Formula	Space group	System	Method	Remark	Result	experiment
CsRb3Au4	P4/mmm	Cd substituting for Au, 6.25% Cd	DFT (LDA)	-	calculated energy of the lowest unoccupied state relative to the highest occupied state 0.000 eV	-
ordered Ge0.875Si0.125	C2/m	-	DFT-PBE	-	mean atomic volume 23.6 Å³/atom	-
L10 AgPd	P4/mmm	-	EAM (force field)	-	isotropic shear modulus μ (Hill approximation) 39.83 GPa; VRH-averaged elastic modulus E 109.5 GPa; highest phonon frequency at q = 0 for the cell used in the calculation 197.4 cm⁻¹; ΔE_mix vs. Fm-3m Ag and Fm-3m Pd 76.51 meV per atom; Poisson's ratio (Hill) 0.374; speed of sound (longitudinal, polycrystalline) 4.181 km s⁻¹	-
GeSe6Sn2	-	neutral Sn vacancy (V_Sn) in a sheet, 27-atom cell	PBE+D3(BJ)	doubtful	CBM depth below vacuum 4.92 eV	-
Ge2SbV	R3m	(11-20)-oriented surface, 5.5 Å film	PET-MAD-S 1.6 (machine-learned potential)	-	surface energy γ 0.68 J m⁻²	-
ordered LaGe0.5Si0.5	Amm2	neutral La vacancy (V_La) (7-fold site), 32-atom cell, from the pure elements	MACE-MPA-0 (machine-learned potential)	-	formation energy 2.62 eV	-
RhCo	P-6m2	Fe substituting for Co, 1 in 18	PET-OMat-S (machine-learned potential)	-	substitutional energy -0.09 eV	-
ordered GaTe0.5Se0.5	R3m	atomically thin sheet, 1 layer	HSE06@PBE	doubtful	CBM depth below vacuum 3.87 eV	-
B6Ca	Pm-3m	Hf at the Ca position (Hf_Ca), 1 in 8	SCAN	doubtful: the moment doesn't fit the electron count, so bands are partly filled on this k-mesh	net spin magnetisation per cell 0.889 μB; largest single-site spin moment (m_max) 0.376 μB	-
reidite (ZrSiO4)	I41/a	(001) surface, 8.0 Å film	DFT-PBE	-	surface energy γ 0.84 J m⁻²	-
Se2W	P63/mmc	neutral Se vacancy (V_Se), under -3% of biaxial strain in the (0001) plane, 24-atom cell, Se-rich	DFT-PBE	doubtful: it includes the strain energy of another functional's geometry	formation energy 2.08 eV	-
GaSe3Y	P3m1	-	HSE06@PBE	-	calculated VBM–CBM gap 1.08 eV	-
In	Im-3m	Zn at a substitutional site (Zn_In), 1 in 32	BLYP	doubtful	mean density of states in a window of roughly ±0.4 eV centred on EF 0.521 states/eV per atom	-
cubic KO3Ta	-	-	DFT-PBEsol	-	calculated largest spacing between adjacent energy levels near the Fermi level 2.131 eV; calculated energy of the lowest unoccupied state relative to the highest occupied state 2.131 eV	band gap = 3.6 eV (n-type)
Al4CuW	Cmme	Li at the Cu position (Li_Cu), 1 in 6	DFT-PBEsol	-	unit cell dimension a 5.263 angstrom; b-axis lattice constant 8.784 angstrom; lattice constant c 8.599 angstrom; ⟨d⟩ from the doped site to its 10 NNs 2.598 angstrom; change in cell volume per atom 0.718 %	-
rock-salt NTi	-	(0 0 1)-oriented surface, 6.4 Å film	DFT-PBE	-	work function φ 2.94 eV	NTi (Fm-3m): work function = 3.75 eV
GaIn2S3Se	P3m1	atomically thin sheet, 1 layer	r2SCAN+rVV10	doubtful: it includes the strain energy of another functional's geometry	enthalpy of formation -0.62 eV/atom	-
CaFeO7P2	P-1	neutral Ca on the Fe site (Ca_Fe), 44-atom cell	DFT-HSE06	-	calculated energy of the lowest unoccupied state relative to the highest occupied state 3.822 eV; net spin magnetisation per cell 12 μB; largest single-site spin moment (m_max) 3.735 μB	-
Li2FeNiO4	I-4m2	-	DFT (LDA)	-	enthalpy of formation -1.71 eV/atom	-
In3SSb3Se2Te6	-	atomically thin sheet	DFT-HSE06	doubtful	ionisation energy 5.90 eV	-
Ba2Cl3F	Pmc21	-	DFT-PBEsol	-	static dielectric constant κ 11.6	-
SnSi4GeC6	Cm	-	DFT-PBEsol	-	ΔE_mix vs. Cm SnSi5C6 and Cm SnGe5C6 8.844 meV per atom	-
N3Ti2Zr	P-3m1	neutral H in an interstitial position (H_i), 24-atom cell, from the pure elements	DFT (LDA)	doubtful: it includes the strain energy of another functional's geometry	formation energy 1.34 eV	-
Cl4MnNa2	Pbam	-	PET-OMat-S (machine-learned potential)	-	enthalpy of formation -1.67 eV/atom	-
BaSrTi2O6	Fm-3m	-	DFT-r2SCAN	-	isotropic shear modulus μ (Hill approximation) 120.6 GPa; VRH-averaged elastic modulus E 297.2 GPa; Poisson's ratio (Hill) 0.232; speed of sound (longitudinal, polycrystalline) 7.854 km s⁻¹; transverse elastic wave velocity in the polycrystal 4.639 km s⁻¹; θD from the mean sound velocity 662.1 K	-
L10 GaMn	-	(1 1 0)-oriented surface, 5.6 Å film	DFT (LDA)	-	work function φ 4.70 eV	-
AgCuGa2Se4	I-4	-	DFT-PBE	-	mean atomic volume 24.3 Å³/atom	-
ZrNbC2	R-3m	-	DFT-PBEsol	-	mean atomic volume 11.8 Å³/atom	-
W2Se3S	Cm	-	vdW-DF	-	calculated VBM–CBM gap 0.94 eV	-
O6Pb2TiZr	I4mm	F at the O position (F_O) (site 2 of 3), 8.33% F	DFT-r2SCAN	-	unit cell dimension a 5.737 angstrom; lattice constant c 8.405 angstrom; ⟨d⟩ from the doped site to its 2 NNs 2.221 angstrom; change in cell volume per atom 1.978 %	-
CGe7	Cm	(0 1 0)-oriented surface, 9.5 Å film	DFT-PBEsol	-	⟨dNN⟩ 2.207 angstrom; z_max − z_min of the slab's atomic positions 8.786 angstrom; closest atom–atom distance 1.885 angstrom	-
4H-S2Sn	-	atomically thin sheet, 2 layers	r2SCAN+D3(BJ)	-	CBM depth below vacuum 5.21 eV	S2Sn (P-3m1): electron affinity = 4.16 eV (single crystal, 300 K, slight surface contamination, possible band bending, XPS and IPES)